tetragonal yttrium technetium silicide (YTcSi3) (I4mm) / DFT (r2SCAN) / formation energy -0.52 eV/atom
bastnäsite lanthanum fluorocarbonate / DFT (r2SCAN) / formation energy -2.95 eV/atom
orthorhombic Ba6Mg20In3 intermetallic (Imm2) / DFT (r2SCAN) / formation energy -0.18 eV/atom
monoclinic LaNi2Ir3 intermetallic (Cm) / DFT (r2SCAN) / formation energy -0.11 eV/atom
La3O (P63/mcm) / DFT (r2SCAN) / formation energy -1.43 eV/atom
orthorhombic neodymium dioxycarbonate (Cmcm) / DFT (r2SCAN) / formation energy -2.97 eV/atom
KB4CN3 (Cmcm) / DFT (r2SCAN) / formation energy -1.01 eV/atom
fluorite zirconium dioxide / DFT (r2SCAN) / formation energy -3.70 eV/atom [experimental value: ZrO2 (phase not stated): formation enthalpy -1080 kJ/mol, or -3.73 eV/atom (298 K)]
SrScHf2N4 (R-3m) / DFT (r2SCAN) / formation energy -1.86 eV/atom
CuMnSe2 (I-42d) / DFT (r2SCAN) / formation energy -0.55 eV/atom
trigonal zirconium nitride (Zr11N12) (P-3m1) / DFT (PBEsol) / formation energy -1.81 eV/atom
SrTe2O7 (P212121) / DFT (r2SCAN) / formation energy -1.51 eV/atom
FeCoBe2 (I4/mmm) / DFT (r2SCAN) / formation energy -0.10 eV/atom
Ba2LuGaSe5 (Cmc21) / hybrid DFT (HSE06) / formation energy -1.84 eV/atom
triclinic CdCu4Ge2O8Zn (P1) / DFT (r2SCAN) / formation energy -1.13 eV/atom
K2AgSb (Cmcm) / DFT (r2SCAN) / formation energy -0.51 eV/atom